Calculated properties

mBEEF gives Al2TiW5 (space group P-4m2) a theoretical band gap of 0.00 eV.
As measured, ZnSnP2 (I-42d) has a band gap of 1.66 eV. DFT-HSE06 predicts that chalcopyrite zinc tin phosphide has a theoretical band gap of 1.71 eV.
DFT-r2SCAN gives F3O3Rb3W (space group R3) (+3% [1-100]/[11-20] shear strain) a theoretical band gap of 5.02 eV.
HSEsol predicts that As2SnTe4 (space group R-3m) has a theoretical band gap of 0.42 eV.
DFT-HSE06 predicts that magnesium indium selenide (space group I-42m) has a theoretical band gap of 1.98 eV.
DFT-r2SCAN gives PSc2Se (space group P4/mmm) (in the Sc2AsSe lattice) a theoretical band gap of 0.00 eV.
In the lab, Cd0.75Hg0.25Te (alloy, F-43m) shows an optical gap of 1.15 eV (film, electrodeposited as x = 0.72, annealed at 300 C with Hg loss, optical absorption). r2SCAN+rVV10 gives ordered Cd0.75Hg0.25Te (space group Pm) a theoretical band gap of 0.70 eV.
HSEsol gives O8SeTe3 (space group C2) a theoretical band gap of 4.21 eV.
r2SCAN+D3(BJ)-ATM predicts that AgAlCd2Te4 (space group I-42m) (+1.5% equibiaxial strain in (001)) has a theoretical band gap of 1.38 eV.
DFT-r2SCAN gives F3TlZn (space group Pm-3m) a theoretical band gap of 4.39 eV.
DFT-HSE06 gives Ag2Ca (space group Imma) (+3% biaxial strain in (010), no Poisson relaxation) a theoretical band gap of 0.00 eV.
DFT-PBEsol predicts that WRu3Al2 (space group P4/mmm) (+2% biaxial strain in the (100) plane, other dimensions held) has a theoretical band gap of 0.00 eV.
DFT-r2SCAN predicts that NiMoO3 (space group R-3) (+1% biaxial strain in the (0001) plane) has a theoretical band gap of 0.00 eV.
LAK gives CaSn2 (space group P-3m1) (+4.5% uniaxial strain along [11-20]) a theoretical band gap of 0.00 eV.
r2SCANh gives AlSiTe (space group R-3m) (+3% [1-100]/[0001] shear strain) a theoretical band gap of 1.49 eV.
evGW0@r2SCAN gives AlBP2 (space group Pmn21) (+0.8% uniaxial strain along [001]) a theoretical band gap of 1.42 eV.
GW (G0W0 from HSE06) gives BeMg3OP2 (space group P4/mmm) a theoretical band gap of 1.30 eV.
PBEsol+U predicts that ordered ZnGe0.5Si0.5P2 (space group I-4) has a theoretical band gap of 1.04 eV.
HSE03+SOC gives Ba4OP (space group P2/m) a theoretical band gap of 0.00 eV.
DFT-HSE06 gives LaMgPd2 (space group R-3m) a theoretical band gap of 0.00 eV.
DSH+SOC gives Cs3KAg2P2 (space group Pm) a theoretical band gap of 2.04 eV.
MS1 gives H2LuO2Y (space group P-4m2) a theoretical band gap of 4.01 eV.
DFT-HSE06 gives CoMn2Sn (space group F-43m) (+2.4% [111] uniaxial strain) a theoretical band gap of 0.00 eV.
DFT-HSE06 gives ordered Ba0.5Sr0.5CuGa (space group P-3m1) (in the BaSrPd2Ga2 lattice) a theoretical band gap of 0.00 eV.
LDA (VWN) gives CoTi5 (space group P4/mmm) a theoretical band gap of 0.00 eV.
DSH gives ordered In0.75Ga0.25P0.75As0.25 (space group Cm) (-2.4% equibiaxial strain in (001)) a theoretical band gap of 1.23 eV.
DFT-HSE06 gives CsS2Y (space group R-3m) (in the CsLaS2 lattice) a theoretical band gap of 3.33 eV.
GW (G0W0 from r2SCAN) predicts that ordered CuIn0.5Al0.5S2 (space group I-42m) (in the Cu2GaAlS4 lattice) has a theoretical band gap of 1.60 eV.
r2SCANh+SOC gives S3SnSr (space group R-3c) a theoretical band gap of 1.14 eV.
GAM predicts that Ag4InSn (space group C2/m) (remark: doubtful: it relaxed to a cell whose proportions differ from the given one's by over 8%) has a theoretical band gap of 0.00 eV.
GW (G0W0 from PBEsol) predicts that ordered VCoSi0.25Ge0.75 (space group P-43m) (under 4 GPa pressure) has a theoretical band gap of 1.02 eV.
vdW-DF3-opt1 gives CuGa3Sb2Se2 (space group P-4m2) a theoretical band gap of 0.00 eV.